DFT results

At the r2SCAN+rVV10 level, Bi2GeS4 (R-3m) shows a bulk modulus B of 40 GPa.
At the r2SCAN level, MnGaAl (Amm2) shows a maximum local magnetic moment of 2.38 μ_B, a μ0M of 0.00 T, an absolute spin polarisation at the Fermi level of 0.00 % and an E(lowest non-FM order) − E(FM) of -34 meV per magnetic atom.
At the the RPA on formation and cohesion (on r2SCAN's orbitals) level, TiIrO4 (Cmmm) shows a RPA cohesive energy of 5.54 eV/atom.
According to r2SCAN, the (11-26) surface of MgSnO3 (R3c) (remark: may be polar) has a surface energy γ of 1.88 J m⁻².
According to r2SCAN, Cu3TiO6 (C2/m) has a G-modulus of 56 GPa and a Young's modulus E of 152 GPa.
At the r2SCAN level, Ta4W2Mo3 (I4/mmm) shows a calculated band-gap energy of 0.00 eV.
At the r2SCAN level, Cu5Sn2Te7 (C2) shows a H adsorption energy (r2SCAN) of -0.12 eV, a S adsorption energy (r2SCAN) of 0.23 eV and a r2SCAN adsorption energy of H relative to that of S of -0.34 eV.
According to BEEF-vdW, on RPBE's structures, the (0001) surface plane of Pt3Se4 (R-3m) has an energy of adsorption Ead of oxygen at the BEEF-vdW level of 1.91 eV, an OOH adsorption energy (BEEF-vdW) of 4.16 eV and a ΔE_O* − ΔE_OOH* (BEEF-vdW) of -2.25 eV.
At the HSE06 with spin-orbit coupling where it matters, averaged at 300 K, over all directions level, MgZnS2 (Pna21) (carriers: holes) shows an avg. mh* at the HSE06 level of 1.59 m0.
According to r2SCAN, BaAs2 (Pc) has a calculated smallest valence-to-conduction band separation at the same k-point of 0.64 eV.
At the r2SCAN+rVV10 level, Ca3Cu2Zn2P4 (P-3m1) shows a density of 4.12 g/cc, an energy above the convex hull of competing phases of 0 meV atom⁻¹ and an atomization energy per atom of 3.88 eV/atom.
At the r2SCAN+rVV10 level, a neutral tellurium vacancy (V_Te) in HgIn4Te3 (P2/c) (Te-rich regime) shows a ΔEf of 1.34 eV.
According to r2SCAN+rVV10, Ba3ZnGe2 (P21/c) has a ΔEf of -0.57 eV/atom.
According to HSE06, BaCrTeO6 (C2) has a maximum local magnetic moment of 1.67 μ_B, a μ0M of 0.00 T and an E(lowest non-FM order) − E(FM) of -3 meV per magnetic atom.
At the r2SCAN0 level, SrZr7VO16 (P1) (remark: the magnetic order is undecided) shows a maximum local magnetic moment of 2.30 μ_B, a μ0M of 0.11 T and an E(lowest non-FM order) − E(FM) of 0.0 meV per magnetic atom.
According to r2SCAN+U, RaMo(AsO4)2 (C2/m) has a net magnetization of 0.00 Bohr magnetons per atom.
According to r2SCAN+rVV10, Mg6TiO8 (Fm-3m) has a bulk modulus B of 151 GPa.
At the r2SCAN level, the (212) surface plane of TiZn2Ga (P4/mmm) shows an electron work function of 4.16 eV.
At the r2SCAN level, a neutral N vacancy in Zr3CdN (Pm-3m) (N-rich) shows a ΔEf of 4.65 eV.
According to r2SCAN, a neutral O vacancy in ZnMn2WO6 (R3) has a change in total cell magnetization due to one vacancy of 0.00 μ_B.
According to the study of adsorption in HSE06 (starting from r2SCAN's structures), the (010) surface plane of wurtzite-stannite Cu2HgSiS4 (remark: at this coverage) has a hydrogen adsorption energy calculated with the HSE06 hybrid functional of 1.16 eV.
At the r2SCAN+rVV10 level, ordered AgGa0.5Al0.5O2 (P-3m1) shows a bulk modulus B of 172 GPa.
At the RPBE level, the (001) surface plane of Hf2SiAs3 (P-4m2) shows a RPBE-calculated nitrogen adsorption energy ΔE_N* of 0.67 eV.
At the r2SCAN level, the (210) surface plane of NbGe (Pnma) shows a r2SCAN molecular adsorption energy of H2 of -0.29 eV.